{"formula": "SnK4Te4", "sg": "P-43m, No. 215", "xc": "SevenNet-0 (machine-learned potential)", "ΔH_f [eV/atom]": -0.85}
{"formula": "Cd3Hg3STe5", "sg": "Pmmm, No. 47", "xc": "r2SCAN+SOC", "N(E) within ~0.4 eV of E_F [states/eV per atom]": 0.320}
{"formula": "NiPt4Si5", "sg": "P3m1, No. 156", "xc": "revTPSS", "computed E_g [eV]": 0.00}
{"formula": "ZrMoN2", "sg": "R-3m", "case": "+1.5% biaxial strain in the (0001) plane", "xc": "PBEsol", "cell volume per atom [A^3/atom]": 10.9}